Calculated properties

## Li2PoBr6 (P-31m)
r2SCAN+rVV10 results
EFG Vzz (Br): 32.4 ×10²¹ V/m²
Br quadrupolar asymmetry parameter ηQ: 0.07
Br NQCC (absolute value): 241 MHz
Br NQR frequency ν_NQR (highest line): 121 MHz

## Rb2Ta(IO3)6 (R-3)
r²SCAN results
EFG Vzz (Rb): 3.85 ×10²¹ V/m²
Rb quadrupolar asymmetry parameter ηQ: 0.00
Rb NQCC (absolute value): 12.4 MHz
Rb NQR frequency ν_NQR (highest line): 6.21 MHz
EFG Vzz (Ta): 5.25 ×10²¹ V/m²
Ta quadrupolar asymmetry parameter ηQ: 0.00

## NbCo3 (P63/mmc)
r²SCAN results
EFG Vzz (Nb): -3.45 ×10²¹ V/m²
Nb quadrupolar asymmetry parameter ηQ: 0.24
Nb NQCC (absolute value): 26.7 MHz
Nb NQR frequency ν_NQR (highest line): 4.43 MHz
EFG Vzz (Co): 4.22 ×10²¹ V/m²
Co quadrupolar asymmetry parameter ηQ: 0.40

## KCO (I4/mmm)
r²SCAN results
EFG Vzz (K): 0.88 ×10²¹ V/m²
K quadrupolar asymmetry parameter ηQ: 0.00
K NQCC (absolute value): 1.28 MHz
K NQR frequency ν_NQR (highest line): 0.640 MHz
EFG Vzz (C): 0.70 ×10²¹ V/m²
C quadrupolar asymmetry parameter ηQ: 0.00

## RbPdH (Cmcm)
r²SCAN results
EFG Vzz (Rb): -4.41 ×10²¹ V/m²
Rb quadrupolar asymmetry parameter ηQ: 0.97
Rb NQCC (absolute value): 14.2 MHz
Rb NQR frequency ν_NQR (highest line): 8.16 MHz
EFG Vzz (H): -0.61 ×10²¹ V/m²
H quadrupolar asymmetry parameter ηQ: 0.69

## BaLaCuSi3 (Fmmm)
r²SCAN results
EFG Vzz (Ba): -2.66 ×10²¹ V/m²
Ba quadrupolar asymmetry parameter ηQ: 0.08
Ba NQCC (absolute value): 15.2 MHz
Ba NQR frequency ν_NQR (highest line): 7.60 MHz
EFG Vzz (La): 1.94 ×10²¹ V/m²
La quadrupolar asymmetry parameter ηQ: 0.70

## strontium tetrafluoroberyllate (SrBeF4) (P21/c)
r²SCAN results
EFG Vzz (Sr): -4.78 ×10²¹ V/m²
Sr quadrupolar asymmetry parameter ηQ: 0.87
Sr NQCC (absolute value): 35.3 MHz
Sr NQR frequency ν_NQR (highest line): 5.50 MHz
EFG Vzz (Be): -0.095 ×10²¹ V/m²
Be quadrupolar asymmetry parameter ηQ: 0.28

## TiTa3W4 (Immm)
r²SCAN results
EFG Vzz (Ti): -1.04 ×10²¹ V/m²
Ti quadrupolar asymmetry parameter ηQ: 0.00
Ti NQCC (absolute value): 6.22 MHz
Ti NQR frequency ν_NQR (highest line): 1.33 MHz

## Ca3TaO6 (R-3)
r²SCAN results
EFG Vzz (Ca): -1.83 ×10²¹ V/m²
Ca quadrupolar asymmetry parameter ηQ: 0.20
Ca NQCC (absolute value): 1.81 MHz
Ca NQR frequency ν_NQR (highest line): 0.386 MHz

## CuAlTeS (I212121)
r²SCAN results
EFG Vzz (Cu): -1.28 ×10²¹ V/m²
Cu quadrupolar asymmetry parameter ηQ: 0.08
Cu NQCC (absolute value): 6.83 MHz
Cu NQR frequency ν_NQR (highest line): 3.42 MHz
EFG Vzz (Al): -0.27 ×10²¹ V/m²
Al quadrupolar asymmetry parameter ηQ: 0.68

## CaLa2RhO6 (P21/c)
r²SCAN results
EFG Vzz (Ca): -0.81 ×10²¹ V/m²
Ca quadrupolar asymmetry parameter ηQ: 0.71
Ca NQCC (absolute value): 0.801 MHz
Ca NQR frequency ν_NQR (highest line): 0.163 MHz
EFG Vzz (La): -12.0 ×10²¹ V/m²
La quadrupolar asymmetry parameter ηQ: 0.26

## cerium(III) oxychloride (CeOCl) (P4/nmm)
r2SCAN+U results
EFG Vzz (O): -0.29 ×10²¹ V/m²
O quadrupolar asymmetry parameter ηQ: 0.10
O NQCC (absolute value): 0.182 MHz
O NQR frequency ν_NQR (highest line): 0.054 MHz
EFG Vzz (Cl): -0.72 ×10²¹ V/m²
Cl quadrupolar asymmetry parameter ηQ: 0.56

## Ag3In2Ga (Cmcm)
r²SCAN results
EFG Vzz (In): -8.42 ×10²¹ V/m²
In quadrupolar asymmetry parameter ηQ: 0.25
In NQCC (absolute value): 157 MHz
In NQR frequency ν_NQR (highest line): 26.1 MHz
EFG Vzz (Ga): -6.70 ×10²¹ V/m²
Ga quadrupolar asymmetry parameter ηQ: 0.34

## Ni3TiS4 (P-43m)
r²SCAN results
EFG Vzz (Ni): -7.93 ×10²¹ V/m²
Ni quadrupolar asymmetry parameter ηQ: 0.32
Ni NQCC (absolute value): 31.1 MHz
Ni NQR frequency ν_NQR (highest line): 15.8 MHz
EFG Vzz (Ti): -0.45 ×10²¹ V/m²
Ti quadrupolar asymmetry parameter ηQ: 0.51

## MgBeSi2As4 (I-4)
r²SCAN results
EFG Vzz (Mg): 0.128 ×10²¹ V/m²
Mg quadrupolar asymmetry parameter ηQ: 0.00
Mg NQCC (absolute value): 0.617 MHz
Mg NQR frequency ν_NQR (highest line): 0.185 MHz
EFG Vzz (Be): 0.112 ×10²¹ V/m²
Be quadrupolar asymmetry parameter ηQ: 0.00

## MgPd6Sb2 (C2/m)
r²SCAN results
EFG Vzz (Mg): 1.52 ×10²¹ V/m²
Mg quadrupolar asymmetry parameter ηQ: 0.52
Mg NQCC (absolute value): 7.32 MHz
Mg NQR frequency ν_NQR (highest line): 2.10 MHz
EFG Vzz (Sb): -4.68 ×10²¹ V/m²
Sb quadrupolar asymmetry parameter ηQ: 0.59

## VPdSi (Pnma)
r²SCAN results
EFG Vzz (V): -1.69 ×10²¹ V/m²
V quadrupolar asymmetry parameter ηQ: 0.65
V NQCC (absolute value): 2.13 MHz
V NQR frequency ν_NQR (highest line): 0.435 MHz
EFG Vzz (Pd): -1.28 ×10²¹ V/m²
Pd quadrupolar asymmetry parameter ηQ: 0.23

## Nb6Mo (C2/m)
r²SCAN results
EFG Vzz (Mo): 0.78 ×10²¹ V/m²
Mo quadrupolar asymmetry parameter ηQ: 0.64
Mo NQCC (absolute value): 0.413 MHz
Mo NQR frequency ν_NQR (highest line): 0.116 MHz

## C12H14CuF3O2 (P-1)
r2SCAN+rVV10 results
EFG Vzz (Cu): -6.84 ×10²¹ V/m²
Cu quadrupolar asymmetry parameter ηQ: 0.05
Cu NQCC (absolute value): 36.4 MHz
Cu NQR frequency ν_NQR (highest line): 18.2 MHz

## PtInGe (P4/nmm)
r²SCAN results
EFG Vzz (In): 1.45 ×10²¹ V/m²
In quadrupolar asymmetry parameter ηQ: 0.00
In NQCC (absolute value): 27.1 MHz
In NQR frequency ν_NQR (highest line): 4.51 MHz
EFG Vzz (Ge): -0.63 ×10²¹ V/m²
Ge quadrupolar asymmetry parameter ηQ: 0.00

## Cu6OF11 (P1)
r²SCAN results
EFG Vzz (O): -16.6 ×10²¹ V/m²
O quadrupolar asymmetry parameter ηQ: 0.68
O NQCC (absolute value): 10.3 MHz
O NQR frequency ν_NQR (highest line): 2.86 MHz

## YBi3Cr4O12 (Pm)
r2SCAN+U results
EFG Vzz (Y): -5.81 ×10²¹ V/m²
Y quadrupolar asymmetry parameter ηQ: 0.19

## C18H30Cl2O2P2PtS2 (P-1)
r2SCAN+rVV10 results
EFG Vzz (S): 17.2 ×10²¹ V/m²
S quadrupolar asymmetry parameter ηQ: 0.54
S NQCC (absolute value): 28.9 MHz
S NQR frequency ν_NQR (highest line): 15.1 MHz
EFG Vzz (Cl): 21.2 ×10²¹ V/m²
Cl quadrupolar asymmetry parameter ηQ: 0.10

## Li3La2CeS6 (C2/m)
r²SCAN results
EFG Vzz (La): 4.25 ×10²¹ V/m²
La quadrupolar asymmetry parameter ηQ: 0.02
La NQCC (absolute value): 21.2 MHz
La NQR frequency ν_NQR (highest line): 4.53 MHz

## NaBaY(BO3)2 (R-3)
r²SCAN results
EFG Vzz (Na): 2.04 ×10²¹ V/m²
Na quadrupolar asymmetry parameter ηQ: 0.00
Na NQCC (absolute value): 5.12 MHz
Na NQR frequency ν_NQR (highest line): 2.56 MHz
EFG Vzz (Ba): 10.9 ×10²¹ V/m²
Ba quadrupolar asymmetry parameter ηQ: 0.00

## Y2Pd2In (Cmmm)
r²SCAN results
EFG Vzz (Y): 1.91 ×10²¹ V/m²
Y quadrupolar asymmetry parameter ηQ: 0.62
EFG Vzz (Pd): -14.6 ×10²¹ V/m²
Pd quadrupolar asymmetry parameter ηQ: 0.88
Pd NQCC (absolute value): 233 MHz
Pd NQR frequency ν_NQR (highest line): 62.8 MHz

## RbAgCaCl4 (P21/m)
r2SCAN+rVV10 results
EFG Vzz (Ca): -2.57 ×10²¹ V/m²
Ca quadrupolar asymmetry parameter ηQ: 0.60
Ca NQCC (absolute value): 2.53 MHz
Ca NQR frequency ν_NQR (highest line): 0.523 MHz

## Rb3K5Cl8 (R-3m)
r2SCAN+rVV10 results
EFG Vzz (Rb): 0.85 ×10²¹ V/m²
Rb quadrupolar asymmetry parameter ηQ: 0.98
Rb NQCC (absolute value): 2.74 MHz
Rb NQR frequency ν_NQR (highest line): 1.57 MHz

## Na3Tb2ScTe6 (C2/m)
r2SCAN+rVV10 results
EFG Vzz (Sc): -0.46 ×10²¹ V/m²
Sc quadrupolar asymmetry parameter ηQ: 0.19
Sc NQCC (absolute value): 2.46 MHz
Sc NQR frequency ν_NQR (highest line): 0.524 MHz

## Ra2LaMoO6 (C2/m)
r2SCAN+U results
EFG Vzz (Mo): 6.07 ×10²¹ V/m²
Mo quadrupolar asymmetry parameter ηQ: 0.09
Mo NQCC (absolute value): 3.23 MHz
Mo NQR frequency ν_NQR (highest line): 0.967 MHz

## RbMg2Cd2Sb3 (Pmmm)
r2SCAN+rVV10 results
EFG Vzz (Rb): -0.56 ×10²¹ V/m²
Rb quadrupolar asymmetry parameter ηQ: 0.19
Rb NQCC (absolute value): 1.81 MHz
Rb NQR frequency ν_NQR (highest line): 0.911 MHz
EFG Vzz (Mg): -1.05 ×10²¹ V/m²
Mg quadrupolar asymmetry parameter ηQ: 0.85

## Cs2SrSnBr6 (P4/mmm)
r2SCAN+rVV10 results
EFG Vzz (Cs): 0.029 ×10²¹ V/m²
Cs quadrupolar asymmetry parameter ηQ: 0.00
Cs NQCC (absolute value): 0.0024 MHz
Cs NQR frequency ν_NQR (highest line): 0.0005 MHz
EFG Vzz (Sr): 1.90 ×10²¹ V/m²
Sr quadrupolar asymmetry parameter ηQ: 0.00